Within rev-vdW-DF2, the TlLi (110) surface in Pm-3m, cubic (16.9 Å thick) is found to have a work function of 3.77 eV.
the Al2Pd3Hf (10-10) surface in P-3m1, trigonal (11.5 Å thick) was studied in DFT-HSE06, where its work function equals 3.67 eV.
Within DFT-PBEsol, a (010) film of Ti2Nb2In (about 11 Å thick (on the ordered crystal's own axes)) is found to have a work function of 4.24 eV.
Within WC, the (110) surface of HfTiTe4 in Imma (11.0 Å film) is found to have a work function of 5.02 eV.
Within r2SCAN+SOC, the (100) surface of Zr3N2 in Immm (9.8 Å film) is found to have a work function of 3.04 eV.
Within r2SCAN+rVV10, the Ni4SrP2 (100) surface in Cmmm, orthorhombic (9.7 Å thick) is found to have a work function of 4.18 eV.
Within rev-vdW-DF2, a (110)-oriented film of iron monosilicide (thickness of about 14 Å, with substitution of the outermost Fe by Ru) is found to have a work function of 5.09 eV.
the AgAu2PdCa4 (11-20) surface in R-3m, rhombohedral (10.1 Å thick) was studied in DFT-HSE06, where its work function equals 2.77 eV.